half-Heusler ScPtSb, nickel on the platinum site (Ni_Pt), 1 out of 8 | MACE-MPA-0 (machine-learned potential) | substitution energy 1.01 eV
cubic ZnSe, aluminum on the zinc site (Al_Zn), 1 out of 16 | PBE | substitution energy 0.87 eV
ordered AlSb₀.₅As₀.₅ (P-4m2), tellurium on the arsenic site (Te_As), 1 out of 8 | PBE | substitution energy 0.97 eV
ordered Ga₀.₅Al₀.₅N (P3m1), lead on the aluminum site (Pb_Al) (site 2 of 2), 1 out of 8 | PBE (remark: doubtful: it includes the strain energy of another functional's geometry) | substitution energy 6.05 eV